{"compound": "RhPd3Si8 (100) surface", "space_group": "Pm-3m, cubic", "method": "r2SCAN", "E_surf [J/m²]": 1.1}
{"compound": "Na2CdS2", "space_group": "P3m1, trigonal", "system": "gap: HSE06, wavelength: 589, thickness: 500", "method": "r2SCAN", "theoretical Kane energy at the minimum direct band gap [eV]": 1.76}